Computed values

r2SCAN run on NiSi2 (Fm-3m) finished: K0 = 163 GPa
PET-OMat-S (machine-learned potential) run on YAlN2 (P4/mmm) finished: K0 = 176 GPa
SevenNet-0 (machine-learned potential) run on monoclinic Fe1 Ir1 Ni1 Pt1 (No. 10) (remark: not the ground state) finished: K0 = 252 GPa
PET-OMat-S (machine-learned potential) run on tetragonal F4 Ni1 Rb1 Tl1 (No. 107) finished: K0 = 36 GPa
PBEsol run on gray Se (remark: doubtful: it relaxed to a cell whose proportions differ from the given one's by over 8%) finished: K0 = 34 GPa [measured: bulk modulus = 9.1 GPa (hexagonal, 298 K)]
LDA run on orthorhombic Bi2 Nb1 Ta1 (No. 44) finished: K0 = 131 GPa
PBEsol run on cubic Cd3 Ga1 N1 (No. 221) finished: K0 = 74 GPa
PET-OMat-S (machine-learned potential) run on trigonal Al2 Cu1 Ru3 (No. 164) finished: K0 = 203 GPa
SevenNet-0 (machine-learned potential) run on Zr2CAl MAX phase finished: K0 = 121 GPa
EAM (force field) run on PtNiCu2 (R3m) finished: K0 = 142 GPa
MACE-MPA-0 (machine-learned potential) run on monoclinic Bi4 Cl1 O4 P1 (No. 12) finished: K0 = 44 GPa
SevenNet-l3i5 (machine-learned potential) run on hexagonal Al1 Sc1 Se3 (No. 194) finished: K0 = 63 GPa
PBE run on cubic Bi1 Sc1 (No. 225), same cell size and shape as ScSb finished: K0 = 79 GPa
MACE-MPA-0 (machine-learned potential) run on orthorhombic Nb1 Ta1 W1 (No. 38) finished: K0 = 239 GPa
SevenNet-0 (machine-learned potential) run on monoclinic Al1 Ga2 O6 Sc1 (No. 8) finished: K0 = 155 GPa
rigid-ion Morse (force field) run on cubic BaTiO3, initial space group: Pm-3m finished: K0 = 163 GPa [measured: bulk modulus = 200 GPa (cubic perovskite)]